First-principles data

MACE-MPA-0 (machine-learned potential) gives SrFeIrP2 [I-4m2] a compression modulus of 84 GPa.